Computed values

According to RPBE//rev-vdW-DF2, N2(ads) on PhEt/Mo(110) (PhEt coverage 1.7 nm⁻²) (1.75 nm² cell, PhEt: ethylbenzene) (remark: the same calculation in rev-vdW-DF2 missed its lab check on clean surfaces; the search may have missed a lower arrangement of the layer; the clean surface's cell may differ in width) has an adsorption energy penalty vs. the clean surface (positive = weaker binding) of 0.11 eV.
According to r2SCAN+rVV10//rev-vdW-DF2, adsorbed (CH3)2NNH2 on Ru(0001) with preadsorbed NH at 9.8 per nm² (slab cell with a surface area of 1.02 nm²) (remark: the same calculation in rev-vdW-DF2 missed its lab check on clean surfaces; it binds differently on the clean surface) has an adsorption energy penalty vs. the clean surface (positive = weaker binding) of 1.32 eV.